{"formula": "gas-phase reaction Ba(OAc)2 → Ba(OAc) + OAc", "xc": "a collision-limit estimate on CCSD(T)//PBE0-D3(BJ)", "remark": "not checked against measurements; the program warned about an electronic state", "upper limit of log10 k∞ (k∞ in s⁻¹) at 200 °C": -38.9, "upper limit of log10 k∞ (k∞ in s⁻¹) at 300 °C": -28.8, "upper limit of log10 k∞ (k∞ in s⁻¹) at 400 °C": -21.7}
{"formula": "adsorbate-free hexagonal La2O3(0001)", "case": "C atom (bonded to H and 2 C, and to La of the surface; one of 2 alike) of intact adsorbed aniline, 0.83 nm⁻² coverage", "xc": "r²SCAN on r²SCAN+rVV10 geometries", "remark": "a little less sure, as it converged slowly", "Bader charge on core-ionised C, counting the hole's positive charge [e]": -1.26, "Bader electron gain ΔN of the adsorbate in response to core ionization (overestimates the transferred charge)": 0.15}
{"formula": "(2×1)-reconstructed Si(100) carrying one F on every dimer atom", "case": "etch step (*Si)2SiF2 + Cl(g) → (*Si)SiClF2 + *Si• (Cl• breaking the Si-Si back bond; once the site has reacted with 1 F2), surface unit cell of 1.18 nm²", "xc": "rev-vdW-DF2//r²SCAN+rVV10", "remark": "not checked against measurements; the path was followed in a higher electronic state; without the halogen atom's spin-orbit coupling", "reaction energy relative to the separated reactants [eV]": -2.04}
{"formula": "perovskite BaTiO3 with 1 Sr for Ba and 1 Hf for Ti in 8 formula units", "case": "one quasi-random cell, stress-free, space group R3m, pseudocubic axes a ≤ b ≤ c", "xc": "PBEsol", "remark": "the same calculation in r2SCAN+rVV10 missed its lab check; the cell is polar, so this may be a frozen ferroelectric's response", "frequency of the soft mode polarized along a [1/cm]": 158, "soft-mode frequency along the b axis [1/cm]": 158, "c-axis soft-mode frequency [1/cm]": 158, "fractional soft-mode contribution to ε_ion along a": 0.22, "soft-mode share of the b-axis lattice permittivity": 0.22, "soft-mode share of the c-axis lattice permittivity": 0.22}
{"formula": "wurtzite gallium mononitride", "case": "F atom occupying a N lattice site neighboring a F atom occupying a N lattice site, charge +1, spin 1/2, about C1 symmetry, nucleus: F with 2 Ga at 1.88 to 2.11 Å, part of the defect, 2.91 Å from the atom with the most spin", "xc": "HSE06", "remark": "this charge is never the stable one; in a test radical the isotropic part was over 25% off the all-electron value", "isotropic part of the fluorine-19 hyperfine coupling [MHz]": 71.2, "¹⁹F axial hyperfine parameter (A∥ − a_iso)/2 [MHz]": 29.1}
{"formula": "encounter complex of ReCl5 and SiH2 preceding the gas-phase insertion that yields Re(SiH2Cl)Cl4", "case": "triplet multiplicity", "xc": "ωB97X-D3(BJ)", "relative entropy at 298 K and 1 bar (vs. separated reactants) [J/(mol K)]": -130.3, "length of the additional Cl-Si bond between the two reactants [angstrom]": 3.01, "Mayer bond index of the additional Cl–Si bond joining the two reactants": 0.14, "Hirshfeld group charge Q of the atoms originating from the first reactant [e]": -0.14, "N_α − N_β on the first reactant fragment": 1.15}
{"formula": "amorphous In-Ga-Zn oxide (In:Ga:Zn = 1:1:4)", "case": "Zn atom (with a share of the trapped electrons; neighbours O at 1.96 and 1.97 Å; nearest metal Zn at 2.42 Å; 1.66 Å from the defect) at an O vacancy with one H 4.2 Å away (charge -1; as H on metal; the missing O was bonded to 4 Zn; the metals nearest to the vacant site are Zn at 1.5 Å, Zn at 1.7 Å, In at 2.1 Å, Zn at 2.7 Å and Zn at 3.3 Å)", "xc": "r2SCAN", "remark": "not checked against measurements; a learned potential made the glass; it may ionize in a larger cell; metals trap two of the electrons, and in HSE06 such forms are almost never as stable as charge +1; without the cell's charged background, about 0.2 eV higher per unit of positive charge; with the core hole its sign may differ", "Zn 1s binding energy shift in the initial-state approximation, relative to the Zn mean in the pristine film [eV]": 0.56, "initial-state Zn 1s core-level binding energy shift relative to the same atom in the defect-free structure [eV]": 0.57}
{"formula": "gas-phase reaction of RhCl(CO) with SiHCl3 giving the oxidative-addition product RhH(SiCl3)Cl(CO)", "xc": "PW6B95-D3(BJ)//ωB97X-D3(BJ)", "remark": "the same calculation in ωB97M-V missed its lab check on transition metals' reaction enthalpies", "enthalpy of reaction at 298 K [kJ/mol]": -171.9}